Formula & Space group & System & Functional & Tensile surface stress averaged over directions [N/m] \\
\hline
YPt2Sn & P6_3/mmc & (11-20) surface, YPt2Sn termination above YPt2Sn & r2SCAN & 1.4 \\
LaZn4 & Cmcm & (1 1 0) surface, Zn termination above 2 Zn & r2SCAN & 0.5 \\